First-principles data

| crystal | space group | theory | result |
|---|---|---|---|
| Au3Zn | I4/mmm | DFT-r2SCAN | stiffness matrix element C11 167 GPa; stiffness matrix element C12 134 GPa; stiffness matrix element C13 134 GPa; stiffness matrix element C33 180 GPa; stiffness matrix element C44 44.1 GPa; stiffness matrix element C66 30.8 GPa |
| cadmium phosphite | R-3 | DFT-r2SCAN | stiffness matrix element C15 1.6 GPa |
| yttrium calcium oxyborate | Cm | DFT-r2SCAN | stiffness matrix element C11 181 GPa; stiffness matrix element C12 70.7 GPa; stiffness matrix element C13 84.3 GPa; stiffness matrix element C22 184 GPa; stiffness matrix element C23 71.1 GPa; stiffness matrix element C33 169 GPa |
| LaTaGe3 | P63/mmc | DFT-r2SCAN | stiffness matrix element C11 206 GPa; stiffness matrix element C12 71.0 GPa; stiffness matrix element C13 65.8 GPa; stiffness matrix element C33 190 GPa; stiffness matrix element C44 72.1 GPa |
| CrV3(PO4)6 | R3 | r2SCAN+U | stiffness matrix element C11 140 GPa; stiffness matrix element C12 10.4 GPa; stiffness matrix element C13 45.4 GPa; stiffness matrix element C33 90.7 GPa; stiffness matrix element C44 46.9 GPa; stiffness matrix element C14 -6.5 GPa |
| MnFe2InC | C2/m | DFT-r2SCAN | stiffness matrix element C46 8.1 GPa |
| iron monostannide | C2/m | DFT-r2SCAN | stiffness matrix element C44 49.1 GPa; stiffness matrix element C55 50.2 GPa; stiffness matrix element C66 44.2 GPa; stiffness matrix element C15 -1.1 GPa; stiffness matrix element C25 23.8 GPa; stiffness matrix element C35 -1.2 GPa |
| TaWSi4 | C2/m | DFT-r2SCAN | stiffness matrix element C46 -0.3 GPa |
| NbV4B6 | Cmmm | DFT-r2SCAN | stiffness matrix element C11 645 GPa; stiffness matrix element C12 94.0 GPa; stiffness matrix element C13 152 GPa; stiffness matrix element C22 648 GPa; stiffness matrix element C23 151 GPa; stiffness matrix element C33 518 GPa |
| CuMnZrS4 | Imma | DFT-r2SCAN | stiffness matrix element C11 146 GPa; stiffness matrix element C12 47.5 GPa; stiffness matrix element C13 67.1 GPa; stiffness matrix element C22 128 GPa; stiffness matrix element C23 70.5 GPa; stiffness matrix element C33 97.0 GPa |
| ferroelectric barium aluminate | - | DFT-r2SCAN | stiffness matrix element C11 150 GPa; stiffness matrix element C12 70.2 GPa; stiffness matrix element C13 58.9 GPa; stiffness matrix element C33 152 GPa; stiffness matrix element C44 40.7 GPa |
| Ag8Au3 | C2/m | DFT-r2SCAN | stiffness matrix element C46 0.6 GPa |
| Sc3Ni2Ag3 | P-62m | DFT-r2SCAN | stiffness matrix element C11 159 GPa; stiffness matrix element C12 85.2 GPa; stiffness matrix element C13 76.7 GPa; stiffness matrix element C33 112 GPa; stiffness matrix element C44 39.5 GPa |
| lanthanum disilicate | P1 | DFT-r2SCAN | stiffness matrix element C44 56.7 GPa; stiffness matrix element C55 44.0 GPa; stiffness matrix element C66 49.9 GPa; stiffness matrix element C14 -2.8 GPa; stiffness matrix element C15 -0.5 GPa; stiffness matrix element C16 -7.3 GPa |
| BaMn2Al9 | P6/mmm | DFT-r2SCAN | stiffness matrix element C11 142 GPa; stiffness matrix element C12 51.8 GPa; stiffness matrix element C13 31.8 GPa; stiffness matrix element C33 134 GPa; stiffness matrix element C44 65.4 GPa |
| Tl2Cu(SeO4)2·6H2O Tutton's salt | - | DFT-r2SCAN | stiffness matrix element C46 0.5 GPa |
| Mg8RuPt2 | Immm | DFT-r2SCAN | stiffness matrix element C44 47.1 GPa; stiffness matrix element C55 50.0 GPa; stiffness matrix element C66 40.7 GPa |
| YPdTl | P-62m | DFT-r2SCAN | stiffness matrix element C11 137 GPa; stiffness matrix element C12 79.9 GPa; stiffness matrix element C13 75.8 GPa; stiffness matrix element C33 105 GPa; stiffness matrix element C44 35.8 GPa |
| CaYAgSn | F-43m | DFT-r2SCAN | stiffness matrix element C11 89.4 GPa; stiffness matrix element C12 41.1 GPa; stiffness matrix element C44 36.6 GPa |
| YbFe2Al10 | Cmcm | DFT-r2SCAN | stiffness matrix element C11 212 GPa; stiffness matrix element C12 46.1 GPa; stiffness matrix element C13 53.6 GPa; stiffness matrix element C22 212 GPa; stiffness matrix element C23 36.0 GPa; stiffness matrix element C33 193 GPa |
| KPrPdO3 | C2/m | DFT-r2SCAN | stiffness matrix element C11 213 GPa; stiffness matrix element C12 63.7 GPa; stiffness matrix element C13 38.3 GPa; stiffness matrix element C22 260 GPa; stiffness matrix element C23 35.0 GPa; stiffness matrix element C33 84.1 GPa |
| Al5As3Se3 | Pmm2 | DFT-r2SCAN | stiffness matrix element C11 118 GPa; stiffness matrix element C12 13.6 GPa; stiffness matrix element C13 35.8 GPa; stiffness matrix element C22 110 GPa; stiffness matrix element C23 34.4 GPa; stiffness matrix element C33 79.0 GPa |
| BaAg(SO4)2 | P-1 | DFT-r2SCAN | stiffness matrix element C45 1.7 GPa; stiffness matrix element C46 -2.4 GPa; stiffness matrix element C56 -10.5 GPa |
| RbAuF6 | R-3 | DFT-r2SCAN | stiffness matrix element C15 -0.4 GPa |